Simulation summary

We ran GGA-PBEsol on V substituting for Ge in SnGeO4 (space group Cmmm) (1 in 4) (remark: doubtful) and found that its substitution energy E_sub is -1.82 eV.
When a Cu atom occupying a Zn lattice site in a sheet of ZnGa2S4 (sublattice concentration 1/4) is calculated with PBE+D3 (remark: doubtful: it includes the strain energy of another functional's geometry), the substitution energy E_sub is 1.36 eV.
We ran LDA on an I atom occupying a Te lattice site in rhombohedral GeTe (sublattice concentration 1/16) and found that its substitution energy E_sub is 0.21 eV.
When Sb substituting for Nb in Cu3NbSe4 (space group P-42m) (under -3% of biaxial strain in the (001) plane (on the ordered crystal's own axes), 1 in 4) is calculated with rev-vdW-DF2 (remark: doubtful: it includes the strain energy of another functional's geometry), the substitution energy E_sub is 4.39 eV.
We ran GGA-PBEsol on a Si atom occupying a Ga lattice site (site 2 of 2) in Ga2NbSbO8 (space group No. 8) (sublattice concentration 1/8) and found that its substitution energy E_sub is -1.21 eV.
When Sb substituting for S (site 1 of 4) in CdZn2S2Te (space group P3m1) (1 in 12) is calculated with MACE-MPA-0+D3(BJ) (machine-learned potential), the substitution energy E_sub is 2.00 eV.
When a P atom occupying a Se lattice site in Ge3SSeTe (space group No. 8) (sublattice concentration 1/4) is calculated with r²SCAN+rVV10 (remark: doubtful: it includes the strain energy of another functional's geometry), the substitution energy E_sub is 0.86 eV.
When a Cu atom occupying a Hg lattice site in HgZnSeTe (space group No. 160) (sublattice concentration 1/7) is calculated with r²SCAN (remark: doubtful), the substitution energy E_sub is 0.43 eV.